First-principles data

Crystal, Case, Method, Remark, Axial ⁶¹Ni hyperfine coupling b (A∥ = a + 2b) [MHz]
cubic BN, "point defect Ni_B, charge -1, spin 1, about Cs symmetry, nucleus: Ni with 4 N at 1.81 to 1.82 Å, part of the defect and with the most spin", DD-PBE0 on HSE06 geometries, "transition-metal guests' couplings missed their lab check; the orbital term is left out, and may be large", 20.6